DFT results

crystal, system, method, remark, result
N dangling bond (backed by three Al) with O in place of the N near the interface of Al2O3 on Al0.25Ga0.75N(0001), "1.3 Å into the Al0.25Ga0.75N from interface 2, the N face, (000-1), of Al0.25Ga0.75N against Al2O3", HISS, one site in one model; the same calculation in HSE06 missed its lab check, energy of the +1/0 transition level relative to the valence-band edge of Al0.25Ga0.75N 1.22 eV
N vacancy close to the Si3N4/Al0.25Ga0.75N interface for the two polar orientations of Al0.25Ga0.75N, "2.3 Å into the amorphous Si3N4 from interface 2, the N face, (000-1), of Al0.25Ga0.75N against Si3N4, at a site bonded to 3 Si", HISS, one site in one model; a metastable level in HSE06; a nearby site is lower; a lower state of another sort isn't counted; the defect moves or rebonds away from this site; not converged with the cell's size; the same calculation in HSE06 missed its lab check, energy of the 0/-1 transition level relative to the valence-band edge of Al0.25Ga0.75N 2.59 eV